Calculated properties

| Compound | Space group | Theory | Remark | Result |
|---|---|---|---|---|
| RbCa(CO3)F | P-62m | HSE06 | - | calculated minimum vertical gap between the valence and conduction bands 6.20 eV; calculated band gap with SOC 6.20 eV |
| MgCuP | P4/nmm, tetragonal | HSE06 | - | calculated minimum vertical gap between the valence and conduction bands 1.22 eV; calculated band gap with SOC 0.66 eV |
| KPbTbBr6 | P-31c | HSE06 | 4f levels left out | calculated minimum vertical gap between the valence and conduction bands 5.15 eV |
| C28H18Br4CuF2N2O2 | C2, monoclinic | r2SCAN+rVV10 | - | calculated minimum vertical gap between the valence and conduction bands 1.48 eV |